Simulation summary

Formula, Space group, Case, Functional, Remark, ΔE_ads(CO) at the HSE06-D4 level [eV]
Ag2CdGeTe3Se, "Cm, monoclinic", (010)-oriented surface, the study of adsorption in HSE06+D4 (starting from r²SCAN+rVV10's structures), -, -0.43
NaMo3Se3, "P63/m, hexagonal", (10-10)-oriented surface, the study of adsorption in HSE06+D4 (starting from r²SCAN+rVV10's structures), -, -0.48
GaAlP2, "P-4m2, tetragonal", (112)-oriented surface, the study of adsorption in HSE06+D4 (starting from r²SCAN's structures), -, -0.72
Mg3Pt4Ga, "R3, rhombohedral", (10-11)-oriented surface, the study of adsorption in HSE06+D4 (starting from r²SCAN's structures), -, -1.80
Nb3Te4, P63/m, "(10-10) surface, slab: large", the study of adsorption in HSE06+D4 (starting from r²SCAN+rVV10's structures), -, -2.62
K2FeF5, "Pnma, orthorhombic", (001)-oriented surface, the study of adsorption in HSE06+D4 (starting from r²SCAN's structures), -, -0.18
Ag2HgSnTe4, "I-42m, tetragonal", (001)-oriented surface, the study of adsorption in HSE06+D4 (starting from r²SCAN+rVV10's structures), -, -0.17
3R-CuRhO2, -, (01-12)-oriented surface, the study of adsorption in HSE06+D4 (starting from r²SCAN's structures), -, -1.89
YInTe3, "C2/m, monoclinic", "(20-1)-oriented surface, slab: large", the study of adsorption in HSE06+D4 (starting from r²SCAN+rVV10's structures), -, -0.30
Ti2MoZn, "Fm-3m, cubic", (110)-oriented surface, the study of adsorption in HSE06+D4 (starting from r²SCAN's structures), -, -2.876
Ag2HgGeTeS3, "Cm, monoclinic", (010)-oriented surface, the study of adsorption in HSE06+D4 (starting from r²SCAN's structures), -, -0.43
Mg5Te4S, I-4m2, (100) surface, the study of adsorption in HSE06+D4 (starting from r²SCAN+rVV10's structures), -, -0.53
La2PbTe, P4/mmm, (110) surface, the study of adsorption in HSE06+D4 (starting from r²SCAN+rVV10's structures), -, -0.65
Cs2ZrCl6, "Fm-3m, cubic", (111)-oriented surface, the study of adsorption in HSE06+D4 (starting from r²SCAN+rVV10's structures), -, -0.16
K3GeTe3, C2/c, (010) surface, the study of adsorption in HSE06+D4 (starting from r²SCAN+rVV10's structures), -, -0.30
Mo5GeB2, "I4/mcm, tetragonal", (001)-oriented surface, the study of adsorption in HSE06+D4 (starting from r²SCAN's structures), -, -2.82
TlErTe2, "R-3m, rhombohedral", (0001)-oriented surface, the study of adsorption in HSE06+D4 (starting from r²SCAN+rVV10's structures), -, -0.27
Sb4Se3S3, "P21/m, monoclinic", (103)-oriented surface, the study of adsorption in HSE06+D4 (starting from r²SCAN+rVV10's structures), -, -0.13
Sc5Pt3, P63/mcm, (0001) surface, the study of adsorption in HSE06+D4 (starting from r²SCAN's structures), -, -2.64
Ti3Ta2C4, "C2/m, monoclinic", (31-2)-oriented surface, the study of adsorption in HSE06+D4 (starting from r²SCAN's structures), -, -2.715
Ag2CdSnTe4, I-42m, (001) surface, the study of adsorption in HSE06+D4 (starting from r²SCAN's structures), -, -0.16
InNbO3, R-3, (0001) surface, the study of adsorption in HSE06+D4 (starting from r²SCAN's structures), -, -0.10
langasite-type Sr3Al3NbSi2O14, -, (10-10)-oriented surface, the study of adsorption in HSE06+D4 (starting from r²SCAN's structures), -, -0.38
anti-Ruddlesden-Popper Ca4Sb2O, "I4/mmm, tetragonal", (001)-oriented surface, the study of adsorption in HSE06+D4 (starting from r²SCAN's structures), -, -0.46
YCuTe2, "P2/m, monoclinic", (100)-oriented surface, the study of adsorption in HSE06+D4 (starting from r²SCAN's structures), -, -0.55
PdH6C4O4, "P21/m, monoclinic", (001)-oriented surface, the study of adsorption in HSE06+D4 (starting from r²SCAN+rVV10's structures), -, -0.17
GeSi7, "P-43m, cubic", (100)-oriented surface, the study of adsorption in HSE06+D4 (starting from r²SCAN's structures), -, -1.08
CdUF6, "Fm-3m, cubic", (100)-oriented surface, the study of adsorption in HSE06+D4 (starting from r²SCAN+rVV10's structures), -, -0.40
Y2Pt3In5, "Cmc21, orthorhombic", (010)-oriented surface, the study of adsorption in HSE06+D4 (starting from r²SCAN's structures), on one of two sides that nearly tie, -1.45
dolomite-type SrSn(BO3)2, R-3, (10-14) surface, the study of adsorption in HSE06+D4 (starting from r²SCAN's structures), -, -0.32
RbBiO2, "C2/c, monoclinic", (010)-oriented surface, the study of adsorption in HSE06+D4 (starting from r²SCAN+rVV10's structures), -, -0.61
Cs2Mg2Te3, "C2/m, monoclinic", (001)-oriented surface, the study of adsorption in HSE06+D4 (starting from r²SCAN+rVV10's structures), -, -0.21